{"formula": "ordered In0.4Ga0.6As0.4Sb0.6 (100)", "sg": "Imm2", "case": "t_film = 8.6 Å", "xc": "HISS", "remark": "doubtful: it includes the strain energy of another functional's geometry", "surface energy [J/m2]": 0.6}
{"formula": "PbTi2SnO6", "sg": "Amm2", "xc": "r²SCAN", "formation energy from the elements [eV/atom]": -2.6}
{"formula": "TaAgS2", "sg": "P63/mmc", "xc": "r2SCAN+D3(BJ)-ATM", "remark": "doubtful: it includes the strain energy of another functional's geometry", "formation energy from the elements [eV/atom]": -1.0}
{"formula": "Ba5Ca", "sg": "Amm2", "xc": "HSE", "remark": "doubtful: it includes the strain energy of another functional's geometry", "formation energy from the elements [eV/atom]": 0.0}
{"formula": "AuAl", "sg": "I4/mcm", "case": "zinc at the aluminum position, 1-in-16 replacement", "xc": "r²SCAN", "lattice constant a [angstrom]": 8.754, "lattice parameter c [angstrom]": 4.782, "⟨d⟩ from the doped site to its 6 NNs [angstrom]": 2.632, "volume change per atom [%]": -0.003}
{"formula": "TiTaW", "sg": "P3m1", "case": "hafnium at the tantalum position, 1-in-9 replacement", "xc": "GGA-PBEsol", "substitution energy E_sub [eV]": 0.4}
{"formula": "La2Pt4Al3Si", "sg": "P-4m2", "case": "palladium at the platinum position (site 1 of 3), 1-in-16 replacement", "xc": "HSE", "substitution energy E_sub [eV]": 0.4}
{"formula": "MgCu2I4", "sg": "I-42m", "xc": "GGA-PBEsol", "elastic stiffness coefficient c44 [GPa]": 12.74, "ν_H": 0.296, "longitudinal sound speed in the polycrystalline material [km/s]": 2.641, "transverse acoustic velocity v_T in polycrystalline form [km/s]": 1.421, "θ_D from elastic constants [K]": 150.2}
{"formula": "Hf4NbN5 (001)", "sg": "I4/m", "case": "t_film = 6.7 Å", "xc": "GGA-PBEsol", "electron work function [eV]": 2.4}
{"formula": "LiO (001)", "sg": "Pnma", "case": "t_film = 15.4 Å", "xc": "r²SCAN", "ionization energy [eV]": 4.2}
{"formula": "MoAl (100)", "sg": "P4/nmm", "case": "t_film = 8.0 Å", "xc": "HSE", "remark": "doubtful: it includes the strain energy of another functional's geometry", "surface energy [J/m2]": 2.8}
{"formula": "Zn3SeTe2", "sg": "Cc", "xc": "HSE", "formation energy from the elements [eV/atom]": -0.7}
{"formula": "VW4CN4", "sg": "P3m1", "case": "fluorine at the nitrogen position (site 4 of 4), 1-in-16 replacement", "xc": "HSE", "D(E) averaged from about 0.4 eV below to about 0.4 eV above E_F [states/eV per atom]": 0.267}
{"formula": "CoIrSb2P2", "sg": "Pc", "xc": "GGA-PBEsol", "m_h* (harmonic average over directions) [mₑ]": 0.396, "E_mix (ref. IrSbP and CoSbP, both P21/c) [meV atom⁻¹]": 21.22}
{"formula": "MnIr3", "sg": "Pm-3m", "case": "(111) surface, 6.5 Å film", "xc": "r2SCAN+rVV10", "D(E) averaged from about 0.2 eV below to about 0.2 eV above E_F [states/eV per atom]": 1.112, "near-E_F spin polarization [%]": 32.25, "largest on-site spin moment [Bohr magnetons]": 4.054}
{"formula": "ilmenite-type ZnSnO3 (10-11)", "case": "t_film = 4.4 Å", "xc": "HSE", "mean nearest-neighbour (NN) spacing [angstrom]": 1.924, "film thickness (nucleus to nucleus) [angstrom]": 4.373, "closest atom–atom distance [angstrom]": 1.875}
{"formula": "ordered W0.5Mo0.5Pt2", "case": "(110)-cut slab, thickness ≈ 8 Å, Ti substituted for the outermost Mo", "xc": "r²SCAN", "electron work function [eV]": 5.0}
{"formula": "SrMnSn", "sg": "P4/nmm", "case": "neutral strontium monovacancy, cell size N_atoms = 24", "xc": "r²SCAN", "remark": "doubtful", "net spin magnetic moment per cell [Bohr magnetons]": 0.164, "largest on-site spin moment [Bohr magnetons]": 4.340}
{"formula": "B4P2AsSb", "sg": "R3m", "case": "neutral P vacancy (site 2 of 2), 72-atom cell, from the pure elements", "xc": "GGA-PBEsol", "formation energy E_f [eV]": 5.7}
{"formula": "Ba5Bi2O2", "sg": "C2/m", "case": "Te substituting for Bi, 1 in 8", "xc": "r²SCAN", "lattice constant a [angstrom]": 14.32, "cell parameter along the b axis [angstrom]": 5.581, "lattice parameter c [angstrom]": 8.138, "volume change per atom [%]": -0.758}
{"formula": "HfWSi", "sg": "Pnma", "case": "aluminum at the silicon position, 1-in-8 replacement", "xc": "LDA", "remark": "doubtful: it includes the strain energy of another functional's geometry", "substitution energy E_sub [eV]": 1.2}
{"formula": "TaO2I", "sg": "Cmcm", "xc": "rev-vdW-DF2", "m_h* (harmonic average over directions) [mₑ]": 0.754}
{"formula": "Ti5Co6Cu", "sg": "C2/m", "case": "neutral Ti vacancy (site 1 of 3), 24-atom cell, from the pure elements", "xc": "HSE", "remark": "doubtful: it includes the strain energy of another functional's geometry", "formation energy E_f [eV]": 2.7}
{"formula": "Na2PtS2 (010)", "sg": "Immm", "case": "t_film = 16.5 Å", "xc": "rev-vdW-DF2", "remark": "doubtful: it includes the strain energy of another functional's geometry", "surface energy [J/m2]": 0.6}